First-principles data

Calculations on Cd<sub>2</sub>SiO<sub>4</sub> [Fd-3m] with DD-r2SCANH with spin-orbit coupling yield an excess of the least direct gap over the band gap by DD-r2SCANH of 0.00 eV.
Calculations on K<sub>3</sub>TlNbO<sub>3</sub>F<sub>3</sub> [Aem2] with DD-r2SCANH with spin-orbit coupling yield an excess of the least direct gap over the band gap by DD-r2SCANH of 0.00 eV.
With DD-r2SCANH with spin-orbit coupling, we obtain for K<sub>2</sub>Zn<sub>3</sub>H<sub>8</sub> [P4bm] an excess of the least direct gap over the band gap by DD-r2SCANH of 0.18 eV.
With DD-r2SCANH with spin-orbit coupling, we obtain for Be<sub>2</sub>GeSiN<sub>4</sub> [I-4] an excess of the least direct gap over the band gap by DD-r2SCANH of 0.13 eV.
With DD-r2SCANH with spin-orbit coupling, we obtain for Na<sub>3</sub>HI<sub>2</sub> [C2/c] an excess of the least direct gap over the band gap by DD-r2SCANH of 0.10 eV.
With DD-r2SCANH with spin-orbit coupling, we obtain for ScSbF<sub>8</sub> [C2/m] an excess of the least direct gap over the band gap by DD-r2SCANH of 0.00 eV.
With DD-r2SCANH with spin-orbit coupling, we obtain for Y<sub>2</sub>O<sub>2</sub>Te [P-3m1] an excess of the least direct gap over the band gap by DD-r2SCANH of 0.13 eV.
With DD-r2SCANH with spin-orbit coupling, we obtain for AlZr<sub>3</sub>Ti<sub>5</sub>WO<sub>20</sub> [P-1] an excess of the least direct gap over the band gap by DD-r2SCANH of 0.10 eV.